At the r2SCAN+rVV10 with HSE06 band edges level, V6C5(0001) deposited on CsH(110), fit 2 (remark: this method failed a lab check: a barrier's change between two metals on one substrate) shows an electron barrier of 0.713 eV and a hole barrier of 2.51 eV.
According to r2SCAN+rVV10 with HSE06 band edges, ThSe2(001) on a hexagonal BN(0001) substrate has a valence offset (film less substrate) of 2.51 eV and a conduction offset (film less substrate) of -1.95 eV.
According to r2SCAN+rVV10, LaMg2(111) on top of PtSi(100) has a work of separation of 3.17 J/m², a shortest distance across of 2.62 Å and a contact potential of -1.99 eV.
According to r2SCAN+rVV10, NaCl(100) on top of Bi2O3(10-1) has a work of separation of 0.271 J/m², a shortest distance across of 2.33 Å and an interface dipole of -0.0511 eV.
According to r2SCAN+rVV10, PtCoO2(0001) on top of orthorhombic BaTiO3(100), fit 2 has a shortest distance across of 2.06 Å and an interface dipole of 1.22 eV.
At the r2SCAN+rVV10 with HSE06 band edges level, orthorhombic SrZrO3(010) on a GaSb(110) substrate shows a valence offset (film less substrate) of -3.01 eV and a conduction offset (film less substrate) of 1.68 eV.
At the r2SCAN+rVV10 level, FeCo(110) on top of CrB4(100) shows a work of separation of 5.21 J/m², a shortest distance across of 1.94 Å and a contact potential of 0.543 eV.
At the DFT (r2SCAN) level, the interface between Ti3Cu and HfO2 (remark: a learned potential made the glass) shows a work function of the parted electrode of 3.59 eV and a unrelaxed work of separation of 3.65 J/m².
According to r2SCAN+rVV10, NdS(100) on top of BaZnOS(110), fit 2 has a shortest distance across of 2.21 Å and an interface dipole of -0.457 eV.
At the r2SCAN+rVV10 with HSE06 band edges level, ScPdSb(110) on an AlAs(110) substrate shows a valence offset (film less substrate) of 1.25 eV and a conduction offset (film less substrate) of -0.328 eV.
According to r2SCAN+rVV10, Pt(111) on top of WN(0001) has a work of separation of 7.14 J/m², a shortest distance across of 2.67 Å and a contact potential of 0.478 eV.
According to r2SCAN+rVV10, cubic SrZrO3(100) on top of hexagonal MoTe2(0001) has a work of separation of 0.497 J/m², a shortest distance across of 3.25 Å and an interface dipole of -0.0212 eV.
At the r2SCAN+rVV10 level, P63/mmc Re(0001) on F-43m BeSe(111)B, fit 2 shows a shortest distance across of 2.35 Å and an interface dipole of 1.04 eV.
At the r2SCAN+rVV10 with HSE06 band edges level, ZnGa2O4(100) on an AlInP2(001) [zincblende (100)] substrate, fit 3 shows a valence offset (film less substrate) of -2.84 eV and a conduction offset (film less substrate) of -0.609 eV.
According to HSE06 with spin–orbit coupling, the GaAs1−xSbx (x = 0.9375)/AlxGa1−xSb (x = 0.8125) heterojunction on a (001) GaSb substrate has an electron barrier from the first layer into the second of 0.520 eV, a hole barrier from the first layer into the second of 0.352 eV, a calculated first layer's gap of 0.500 eV and a calculated second layer's gap of 1.37 eV.
At the r2SCAN+rVV10 level, P212121 BaSiO3(001) on P63/mmc MoSe2(0001) shows a work of separation of 0.323 J/m², a shortest distance across of 3.04 Å and an interface dipole of -0.420 eV.